Ti4MoC4N (R-3m), O-for-N substitution (O_N), 1 in 4 by r²SCAN => length of lattice vector a 3.047 Å, unit cell dimension c 37.44 Å, average nearest-neighbor distance at the 6-coordinate dopant site 2.202 Å, lattice volume change on a per-atom basis 0.178 %
strontium scandium ruthenium oxide (Sr2ScRuO6) (R-3), F-for-O substitution (F_O), 1 in 18 by r²SCAN (remark: not the ground state) => length of lattice vector a 5.661 Å, unit cell dimension c 13.80 Å, average nearest-neighbor distance at the 2-coordinate dopant site 2.155 Å, lattice volume change on a per-atom basis 0.551 %
Hf5NbRu6 (Immm) by r²SCAN => length of lattice vector a 4.553 Å, lattice parameter b 6.430 Å, unit cell dimension c 13.65 Å
Y-Sc-Ir-Zn compound YScIrZn (F-43m) by r²SCAN => length of lattice vector a 6.747 Å, ρ 8.466 g/cm³, mean nearest-neighbour distance 2.922 Å, smallest interatomic separation 2.922 Å